DFT results

G0W0@r2SCAN gives LuTe2 [P-3m1] a hot-electron lifetime at 2 eV (G0W0) of 16.0 fs, a hot-electron inelastic mean free path at 2 eV calculated with G0W0 of 6.3 nm, a hot-electron inelastic mean free path at 5 eV calculated with G0W0 of 1.3 nm, a hot-hole lifetime at 2 eV (G0W0) of 1.0 fs and a G0W0 hole inelastic mean free path at 2 eV of 0.5 nm.
Boltzmann equation in r2SCAN, with Si's mass set to 58.7 predicts that RaSiO3 [P63/mmc] (temperature: 300, mass of: Si, mass: 58.7) has an average lattice thermal conductivity at 300 K (BTE, r2SCAN) with the atomic mass of one element changed of 14.20 W/(m K), a largest eigenvalue of κ_lat (r2SCAN, phonon BTE, T = 300 K, one element's mass altered) of 33.62 W/(m K), a lowest directional κL at 300 K (r2SCAN, phonon BTE, mass of one element altered) of 4.49 W/(m K), a r2SCAN-BTE phonon thermal conductivity anisotropy factor (highest/lowest direction) at 300 K after changing the atomic mass of one element of 7.49, an isotopically pure average lattice thermal conductivity at 300 K (r2SCAN, BTE, one element's mass changed) of 14.71 W/(m K) and a mean relative phonon linewidth at 300 K (BTE, r2SCAN, one element's mass changed) of 2.15 %.
DFT-r2SCAN gives a (102) slab of Ir₃Co₂Fe₃ [P4/mmm, #123] a surface energy of 2.64 J/m2.
perturbation theory (r2SCAN) gives full-Heusler Fe2TaAl [Fm-3m] (temperature: 300, bands: hse06, carriers: electrons, doping: 19) a high-frequency dielectric constant used as input to AMSET of 27.4.
r2SCAN+rVV10 predicts that CdGe₇P₂ [I4̄m2, #119] has a magnetic moment per atom of 0.00 μ_B/atom.
DFT-r2SCAN predicts that Bi₂RbCs [P2₁2₁2₁, #19] has a bulk modulus K of 10 GPa.
DFT-r2SCAN gives Be₂Si₃O₈ [C2, #5] a shear elastic modulus of 54 GPa and a Young's modulus (Y) of 125 GPa.
r2SCAN+U, with HSE06's ε∞ predicts that VRh₁₁O₁₈ [P3, #143] has a static dielectric constant κ of 11.4.
DFT-r2SCAN gives IrFeMg₂O₆ [R3, #146] a shear elastic modulus of 82 GPa and a Young's modulus (Y) of 213 GPa.
DFT-r2SCAN gives PbCa₂NaSe₃Br [Pmmm, #47] a computed band-gap energy of 0.66 eV.
Boltzmann equation in the hybrid HSE06 gives ScLu₂LaBa₃O₉ [R3, #146] (temperature: 300) an orientationally averaged κph at T = 300 K from the BTE with HSE06 force constants of 1.58 W/(m K), a min. principal κL (300 K, BTE, HSE06) of 1.44 W/(m K), a HSE06 Boltzmann-transport lattice thermal conductivity anisotropy (highest/lowest direction) at 300 K of 1.29, a mean fractional phonon linewidth ⟨Γ/ω⟩ at T = 300 K from HSE06 of 5.0 % and a relative coherence contribution to the lattice thermal conductivity at 300 K (HSE06) of 29 %.
r2SCAN+rVV10 predicts that HfK₂Te₂Br [P3̄m1, #164] has a formation energy from the elements of -1.34 eV atom⁻¹.
DFT-HSE06 gives Ta₃ScS₆ [P6₃/mcm, #193] a computed band-gap energy of 0.39 eV.
DFT-r2SCAN predicts that BeZn₃Se₄ [I4̄2m, #121] has an atomic volume of 21.2 Å^3/atom.
DFT-r2SCAN predicts that a (100) slab of Rh₂ZrHfSb₂ [P4̄m2, #115] (remark: may be polar) has a surface energy of 1.72 J/m2.
r2SCAN, at 300 K with vibrations gives WY₂N₄ [Pnma, #62] a vibrationally corrected r²SCAN volume at 300 K of 15.54 Å^3/atom.
r2SCAN+rVV10 predicts that Cs2CdSnTe4 [Fddd] has a magnetic moment per atom of 0.00 μ_B/atom.
Boltzmann equation in PET-MAD, on a structure that the potential relaxed and DFT didn't gives LiMgCuSn [F-43m] (temperature: 300) a relative coherence contribution to the lattice thermal conductivity at 300 K (BTE, machine-learned potential) of 6.10 %, a τ_4ph⁻¹/τ_tot⁻¹ for heat-carrying phonons at T = 300 K (machine-learned potential, Boltzmann equation) of 13.2 %, a phonon mean free path at 50% cumulative lattice thermal conductivity at 300 K (BTE, machine-learning potential) of 8.7 nm, an aa component of the lattice thermal conductivity tensor at 300 K (phonon Boltzmann equation, ML interatomic potential) of 3.45 W/(m K), a MLIP-based phonon thermal conductivity in the b direction at 300 K from Boltzmann transport theory of 3.45 W/(m K) and a κL along c at 300 K (MLIP-BTE) of 3.45 W/(m K).
r2SCAN with independent particles and HSE06's gap, at 589 nm gives NaHoF₄ (sodium holmium fluoride) [I4₁/a, #88] (gap: HSE06, wavelength: 589, thickness: 500) (remark: 4f levels left out) a refractive index n at 589 nm (below the direct band gap) of 1.47 and a birefringence at 589 nm (if below the direct band gap) of 0.007.
DFT-PBEsol predicts that a (100) slab of CaGa₂O₄ (calcium gallate) [P2₁2₁2₁, #19] has a surface energy of 0.84 J/m2.
PBE0 predicts that AcZrNbO6 [P21/c] has a computed lowest direct bandgap of 6.32 eV and a ρ_calc of 6.42 g/cm3.
DFT-r2SCAN predicts that Co₃B (tricobalt boride) [Cmcm, #63] has a ρ_calc of 8.48 g/cm3, a decomposition energy (negative if stable) of 47 meV/atom, an E_coh of 5.19 eV atom⁻¹ and a density of states at the Fermi energy of 0.80 per eV per atom. Measurements on Co3B (orthorhombic, Pnma) find a density of 8.13 g/cm³.
DFT-HSE06 predicts that Ba2AgF8 [Immm] has a computed lowest direct bandgap of 3.14 eV.
vdW-DF-cx predicts that Tl2SiTe3 [Pnma] has an atomic volume of 32.2 Å^3/atom.